beryllium hypophosphite (Be(H2PO2)2) in P41212, (001) surface, H-terminated, with P beneath
functional: r2SCAN+rVV10
outward relaxation of surface H atoms relative to the slab center: -0.02 Å

rutile-type iridium oxide, (101) surface, O-terminated, with Ir beneath
functional: r2SCAN meta-GGA
outward relaxation of surface O atoms relative to the slab center: -0.06 Å

Sc5Rh in C2/m, (20-1) surface, terminated by a half-occupied layer of Sc, with Sc and Sc beneath
functional: r2SCAN meta-GGA
outward relaxation of surface Sc atoms relative to the slab center: -0.24 Å

Ta3O7F in Cmmm, (100) surface, terminated by 2 O, with Ta3O3F beneath, from the bulk band edges
functional: HSE06 hybrid DFT
valence band maximum below the vacuum level: 8.49 eV

CaPd2As2 in I4/mmm, (103) surface, Pd-terminated, with As beneath
functional: r2SCAN meta-GGA
outward relaxation of surface Pd atoms relative to the slab center: -0.47 Å

Ca5ZnO6 in C2/m, interstitial H atom (H_i), in the growth that favours it most
functional: r2SCAN with HSE06 band edges
formation energy with the Fermi level at midgap: 0.81 eV

Sc6MoO12 in R-3
functional: r2SCAN with HSE06 band edges
remark: only lower bounds
p-type doping limit above the VBM: 2.14 eV
depth of the n-type pinning level below E_C: 0.32 eV

Cd(CH4N2S)2(SCN)2·2H2O in P-1, N vacancy (V_N), site 2i at 0.31 0.15 0.08, in equilibrium with the phases into which the crystal would decompose
functional: r2SCAN+rVV10 with HSE06 band edges
defect formation energy of the +1 charge state for E_F at the valence band edge: -0.38 eV
defect formation energy of the 0 charge state for E_F at the valence band edge: 2.03 eV
defect formation energy of the -1 charge state for E_F at the valence band edge: 4.72 eV
defect formation energy of the -2 charge state for E_F at the valence band edge: 8.02 eV
defect formation energy of the -3 charge state for E_F at the valence band edge: 11.70 eV

Sr2ZnHfS5 in Cmc21, (100) surface, terminated by a half-occupied layer of Sr2ZnHfS5, with Sr2ZnHfS5 beneath, from the bulk band edges
functional: HSE06 hybrid DFT
electron affinity χ: 3.61 eV

Cr3Ga in Pm-3n, (111) surface, terminated by a half-occupied layer of Cr, with Ga beneath
functional: r2SCAN meta-GGA
γ_surf: 1.93 J/m2

YTi2O5 in Pmmn, (021) surface, terminated by O (out of TiO), with O, Ti (out of TiO) and O beneath
functional: r2SCAN meta-GGA
mean in-plane tensile surface stress: 0.3 N/m

zinc sulfide (ZnS) in P3m1, Cu replacing Zn (Cu_Zn), site 1b at 1/3 2/3 0.75, in the growth that favours it most
functional: r2SCAN with HSE06 band edges
remark: further charges may be stable
defect formation energy of the 0 charge state for E_F at the valence band edge: 0.55 eV
defect formation energy of the -1 charge state for E_F at the valence band edge: 1.75 eV

Sr7Mn4O12 in P21/c, (010) surface, O-terminated, with O, SrMn and O beneath
functional: r2SCAN+U
local moment on the manganese atoms nearest the surface: 3.51 μB

niobium diarsenide (NbAs2) in C2/m, neutral Nb vacancy (V_Nb), Nb-rich
functional: r2SCAN meta-GGA
energy of formation with atoms fixed at their unrelaxed positions: 4.99 eV
variation of the total magnetic moment: 0.0 μB

δ-tantalum nitride in Fm-3m, dilute Mg replacing Ta (Mg_Ta)
functional: r2SCAN meta-GGA
solution enthalpy at the solid solubility limit: -1.10 eV
solute misfit volume: -3.6 Å³ per solute atom

SrHgSn in P63mc, (0001) surface, Sr-terminated, with Sn beneath
functional: r2SCAN meta-GGA
work function Φ: 2.41 eV

Ag2GaBS4 in I-4, (110) surface, S-terminated, with AgGa beneath, from the bulk band edges
functional: HSE06 hybrid DFT
valence band maximum below the vacuum level: 6.36 eV

MgCdGe2As4 in I-4, (001) surface, ending in half a plane of CdGe over 2 As, from the bulk band edges
functional: r2SCAN+rVV10
valence band maximum below the vacuum level: 5.05 eV

ordered W0.5Mo0.5S2 in P-3m1, Re replacing W (Re_W), in the growth that favours it most
functional: r2SCAN+rVV10 with HSE06 band edges
remark: further charges may be stable
defect formation energy of the +1 charge state for E_F at the valence band edge: 0.02 eV
defect formation energy of the -1 charge state for E_F at the valence band edge: 2.39 eV

YPSe3S in P-1, (011) surface, terminated by Se (out of YSe), with Se, P, Y (out of YSe) and S beneath
functional: r2SCAN+rVV10
γ_surf: 0.27 J/m2

CaP4 in P21/c, (10-2) surface, ending in P over P and Ca, from the bulk band edges
functional: r2SCAN meta-GGA
electron affinity χ: 3.64 eV

DyCu2Ge2 in I4/mmm, (103) surface, Cu-terminated, with Ge beneath
functional: r2SCAN meta-GGA
work function Φ: 4.16 eV

Ag2ZnFeF7 weberite, (101) surface, terminated by 2 F, with F beneath, from the bulk band edges
functional: HSE06 hybrid DFT
electron affinity χ: 4.55 eV

yttrium indium oxide (YInO3) in P63cm
functional: r2SCAN meta-GGA
minimum In–O interatomic distance: 2.09 Å
minimum Y–O interatomic distance: 2.28 Å